TmNi₄Au (space group #216), Ag dopant on an Au site (AgAu), 1 in every 4 substituted | HSE06 hybrid DFT (remark: doubtful: the cells may be in different spin or electronic states, so their differences needn't come from the stated change) | electronic DOS in a window of about ±0.4 eV centered on the Fermi energy: 0.400 states/eV per atom | electron spin polarization in an energy window around E_F: -57.72 % | total spin magnetic moment of the cell: 14.02 μB | largest local spin magnetic moment μ_spin: 1.869 μB
B1 neptunium monotelluride, (110) face, 12.9 Å slab | r2SCAN meta-GGA (remark: doubtful) | magnetic moment: 2.25 Bohr magnetons per atom
Ti₃Nb₂Ru₅ (space group #123), (110) face, 8.7 Å slab | r2SCAN meta-GGA | work function Φ: 4.50 eV
Mg₂Sc₆O (space group #225), (111) face, 5.2 Å slab | HSE06 hybrid DFT (remark: doubtful: it includes the strain energy of another functional's geometry) | surface energy: 1.27 J/m^2
TaRh₂Zn (space group #139) | HSE06 hybrid DFT | electronic DOS in a window of about ±0.4 eV centered on the Fermi energy: 0.242 states/eV per atom
InAsS₃, Si dopant on an As site (SiAs) in a sheet, 1 in every 4 substituted | DFT-LDA (remark: doubtful) | total spin magnetic moment of the cell: 0.330 μB | largest local spin magnetic moment μ_spin: 0.045 μB
AgGaP₂S₆ (space group #5) | rev-vdW-DF2 | formation energy from the elements: -0.40 eV atom⁻¹
Pt₃AgAu (space group #8) | PET-OMAD-S (machine-learned potential) | atomic volume: 15.6 Å^3/atom
Nb3Br8, neutral Br vacancy (site 3 of 4) in a sheet, 33-atom cell | rev-vdW-DF2 | electronic DOS in a window of about ±0.4 eV centered on the Fermi energy: 0.281 states/eV per atom
AuAsTe (space group #29), nanosheet, 2 monolayers | rVV10 | calculated bandgap energy: 0.37 eV
BaMg3 (space group P63/mmc), (10-11) surface, 8.2 Å film | HSE06 hybrid DFT | work function Φ: 2.88 eV
Ti₂Ru₃Ni₂Al₃ (space group #99) | optB88-vdW | electronic DOS in a window of about ±0.4 eV centered on the Fermi energy: 0.433 states/eV per atom
K₂CrOF₅ (space group #63), S dopant on a F site (SF) (site 2 of 3), with 10% sulfur | DFT (PBEsol) | calculated energy gap between occupied and unoccupied states: 0.471 eV
Nb₄Pt₅Sn₅ (space group #82), neutral Nb on the Sn site (NbSn) (4-fold site), periodic cell with 28 atoms | r2SCAN meta-GGA | total spin magnetic moment of the cell: 1 μB | largest local spin magnetic moment μ_spin: 0.387 μB
FrK₂NbO₄ (space group #121) | r2SCAN meta-GGA | calculated bandgap energy: 4.26 eV
Mg₃Pd (space group #194), (112̄0) face, 6.9 Å slab | DFT-LDA (remark: doubtful: it includes the strain energy of another functional's geometry) | surface energy: 1.01 J/m^2
Cr23C6 (space group Fm-3m), Ca substituting for Cr (12-fold site), 1 in 23 | SevenNet-l3i5 (machine-learned potential) | substitutional energy: 2.56 eV
WMo₆ (space group #139), (001) face, 11.0 Å slab | HSE06 hybrid DFT (remark: doubtful: it includes the strain energy of another functional's geometry) | surface energy: 3.82 J/m^2
Mn₂Fe₃Pt₂Ni₃ (space group #99) | HSEsol (remark: not the ground state) | calculated bandgap energy: 0.00 eV
wurtzite MgSe (space group P63mc), Cl substituting for Se, 1 in 18 | DFT (PBEsol) | substitutional energy: 1.17 eV
Cr3C2 (space group Cmcm) | r2SCAN+rVV10 | electronic DOS in a window of about ±0.4 eV centered on the Fermi energy: 0.732 states/eV per atom
Pb2CdSe2Te (space group Immm), (010) surface, 6.1 Å film | r2SCAN meta-GGA | IP: 4.65 eV
HfSn₇B₄N₄ (space group #8) | AM05 | electronic DOS in a window of about ±0.4 eV centered on the Fermi energy: 0.268 states/eV per atom
SnPtGe (space group F-43m), Al substituting for Ge, 1 in 8 | PET-OMAD-S (machine-learned potential) | substitutional energy: -0.79 eV
9R-barium ruthenium trioxide, Pt dopant on a Ru site (PtRu) (site 1 of 2), 1 in every 6 substituted | r2SCAN+SOC | electronic DOS in a window of about ±0.4 eV centered on the Fermi energy: 0.553 states/eV per atom
Sn₃Ge₅Si₄ (space group #8), neutral Sn on the Si site (SnSi) (next to 1 Ge and 3 Sn), periodic cell with 36 atoms | HSE06 hybrid DFT | calculated energy gap between occupied and unoccupied states: 0.018 eV
chalcopyrite CuBSe₂, Ir dopant on a Cu site (IrCu), 1 in every 8 substituted | Hartree-Fock (remark: doubtful) | calculated largest eigenvalue gap in the neighborhood of the Fermi level: 7.320 eV
SrCaMgP₂ (space group #36) | DSH | calculated bandgap energy: 2.06 eV
Fe₂Pt₃Ni₄ (space group #12) | DFT (PBEsol) | formation energy from the elements: -0.13 eV atom⁻¹
D024 TiPt₃ (space group #194), Cd dopant on a Pt site (CdPt) (site 2 of 2), with 2.78% cadmium | r2SCAN meta-GGA | lattice parameter a: 5.555 Å | c-axis lattice parameter: 9.084 Å | average distance from the impurity site to the 12 nearest atoms: 2.821 Å | volume change per atom: 0.570 %
Cd₂ZnWO₆ (space group #14) | DFT (PBEsol) | orientationally averaged effective hole mass (harmonic average): 0.685 mₑ | shear modulus (VRH average): 54.50 GPa | polycrystalline Young's modulus (Hill): 147.4 GPa | polycrystalline Poisson's ratio ν (Hill average): 0.352 | polycrystalline longitudinal elastic wave velocity v_l: 5.360 km s⁻¹
Hf₂SnS₆, neutral S vacancy (VS) in a sheet, periodic cell with 36 atoms | r2SCAN+D3(BJ)-ATM (remark: doubtful) | IP: 6.51 eV